Computed values

compound  case  functional  remark  result
amorphous SiO2 surface with an OH density of 4.1 nm⁻²  reaction O-[C4H12NSi]* + MoO2Cl2 → O-MoOCl2(O[C4H12NSi])* at a full inhibitor layer of bis(dimethylamino)dimethylsilane (bound by SiMe2(NMe2)2 + H* → SiC4H12N* + C2H7N; 2.1 per nm²), 1.45 nm² cell, gas at 10 Pa  transition-state theory on rev-vdW-DF2//r²SCAN+rVV10  not checked against measurements; one patch of a glass that a learned potential made; the product can fall back, so it assumes a further step that takes 1 s; the slab has a lower form; with estimated vibrations  log₁₀ of the net reaction rate per surface site (s⁻¹) at 250 °C, side reactions ignored -13.2; log₁₀ of the net reaction rate per surface site (s⁻¹) at 400 °C, side reactions ignored -12.2; log₁₀ of the net reaction rate per surface site (s⁻¹) at 550 °C, side reactions ignored -12.5
clean W(110)  reaction [I]* + MoCl5 → Cl* + [I]MoCl4* at a full inhibitor layer of iodoethane (bound by EtI → C2H4* + I* + ½ H2; 2.7 per nm²), 1.48 nm² cell, gas at 10 Pa  transition-state theory on r²SCAN+rVV10  not checked against measurements; the adsorbed precursor is ionized, so this holds only at about one per cell; the product can fall back, so it assumes a further step that takes 1 s; with estimated vibrations  log₁₀ of the net reaction rate per surface site (s⁻¹) at 250 °C, side reactions ignored -4.8; log₁₀ of the net reaction rate per surface site (s⁻¹) at 400 °C, side reactions ignored -4.8; log₁₀ of the net reaction rate per surface site (s⁻¹) at 550 °C, side reactions ignored -6.6
clean Ru(0001)  reaction Hf(NMe2)4 → Hf(NMe2)3* + NMe2* (Hf(NMe2)4 = tetrakis(dimethylamido)hafnium) at a full inhibitor layer of methanethiol (bound by MeSH → CH3S* + ½ H2; 6.3 per nm²), 1.57 nm² cell, gas at 10 Pa  transition-state theory on optB88-vdW//r²SCAN+rVV10  not checked against measurements; an unconfirmed saddle; the inhibitors move aside, over an unknown barrier; the product can fall back, so it assumes a further step that takes 1 s; with estimated vibrations  log₁₀ of the net reaction rate per surface site (s⁻¹) at 150 °C, side reactions ignored -32.4; log₁₀ of the net reaction rate per surface site (s⁻¹) at 250 °C, side reactions ignored -30.0; log₁₀ of the net reaction rate per surface site (s⁻¹) at 350 °C, side reactions ignored -28.4
a-Si3N4 with 4.3 NH2/nm² and 4.3 NH/nm²  reaction N-H* + Hf(OiPr)4 → N-Hf(OiPr)3* + iPrOH (Hf(OiPr)4 = tetraisopropoxohafnium) at a full inhibitor layer of acetylacetone (enol) (bound by Hacac + NH2* → C5H7O2* + NH3; 3.4 per nm²), 1.16 nm² cell, gas at 10 Pa  transition-state theory on r²SCAN+rVV10  not checked against measurements; crowded by its periodic images; from a constrained structure, not a true saddle; its edge-sharing tetrahedra may be unusually reactive; one patch of a glass that a learned potential made; the final products' energy is unknown; the slab has a lower form; with estimated vibrations  log₁₀ of the net reaction rate per surface site (s⁻¹) at 150 °C, side reactions ignored -53.7; log₁₀ of the net reaction rate per surface site (s⁻¹) at 250 °C, side reactions ignored -44.6; log₁₀ of the net reaction rate per surface site (s⁻¹) at 350 °C, side reactions ignored -38.4
amorphous Al2O3 surface with an OH density of 7.2 nm⁻²  reaction MoF6 → MoF5* + F* at a full inhibitor layer of butylphosphonic acid (bound by BuPO3H2 + OH* → PC4H10O3* + H2O; 5.4 per nm²), 1.11 nm² cell, gas at 10 Pa  transition-state theory on rev-vdW-DF2//r²SCAN+rVV10  not checked against measurements; from a constrained structure, not a true saddle; one patch of a glass that a learned potential made; the final products' energy is unknown; the reference layer relaxed to a lower form; the slab has a lower form; with estimated vibrations  log₁₀ of the net reaction rate per surface site (s⁻¹) at 250 °C, side reactions ignored -57.3; log₁₀ of the net reaction rate per surface site (s⁻¹) at 400 °C, side reactions ignored -44.8; log₁₀ of the net reaction rate per surface site (s⁻¹) at 550 °C, side reactions ignored -36.8
amorphous HfO2 with 6.7 OH per nm²  reaction toluidine → toluidine* (which only swaps a proton with the surface; toluidine = p-toluidine), 1.19 nm² cell, gas at 10 Pa  transition-state theory on optB88-vdW//r²SCAN+rVV10  r2SCAN+rVV10 missed its lab check on sticking probabilities; one patch of a glass that a learned potential made; other bonds change too; the product can fall back, so it assumes a further step that takes 1 s; the step only swaps a proton, and leaves the molecule whole  log₁₀ of the net reaction rate per surface site (s⁻¹) at 150 °C, side reactions ignored -0.9; log₁₀ of the net reaction rate per surface site (s⁻¹) at 250 °C, side reactions ignored -0.6; log₁₀ of the net reaction rate per surface site (s⁻¹) at 350 °C, side reactions ignored -2.7; log₁₀ of the net reaction rate per surface site (s⁻¹) at 450 °C, side reactions ignored -4.4
bare TiN(100) slab  reaction [C5H7O2]* + Hf(NMe2)4 → NMe2* + [C5H7O2]Hf(NMe2)3* (Hf(NMe2)4 = tetrakis(dimethylamido)hafnium) at a full inhibitor layer of acetylacetone (enol) (bound by Hacac → C5H7O2* + ½ H2; 3.4 per nm²), less one molecule per cell,, 1.78 nm² cell, gas at 10 Pa  transition-state theory on r²SCAN+rVV10  not checked against measurements; other bonds change too; the product can fall back, so it assumes a further step that takes 1 s; with estimated vibrations  log₁₀ of the net reaction rate per surface site (s⁻¹) at 150 °C, side reactions ignored -14.7; log₁₀ of the net reaction rate per surface site (s⁻¹) at 250 °C, side reactions ignored -15.4; log₁₀ of the net reaction rate per surface site (s⁻¹) at 350 °C, side reactions ignored -16.2